Calculated properties

Q: What does HSE06-D3(BJ)//r2SCAN+rVV10 give for the etch step F2(g) → F (on a further Si) + F (on its neighbour Ge and a further Si), with the surface's Ge-Si parted (the first reaction of F2 near the Si-Ge back bond of (*Ge)(*Si)SiF2; once the site has reacted with 1 F2; Ge in place of one of the site's Si neighbours) on Si(100)-(2×1) surface with every surface dimer terminated by one F per atom (1.18 nm² surface cell) (remark: not checked against measurements)?
A: The E_ads of the reactant prior to reaction (more negative = stronger binding) is -0.03 eV and the energy of reaction, separated reactants to product is -5.41 eV.

Task: estimate the RPBE//r2SCAN+rVV10 result for the reaction O-H* + Sb(OEt)3 → O-Sb(OEt)2* + EtOH (first ligand exchange) on hydroxylated α-cristobalite SiO2(101) with 4.9 single silanols per nm² (1.63 nm² surface cell) (remark: not checked against measurements).
Answer: adsorption energy before reaction, E(adsorbed) − E(separated) 0.03 eV, energy change on going from the separated reactants to the separated products -0.13 eV, energy change from the separated reactants to the separated products, at the energetically preferred site found -0.19 eV, product-complex energy relative to the separated reactants (products adsorbed, not yet desorbed) -0.17 eV and desorption energy of the volatile product 0.04 eV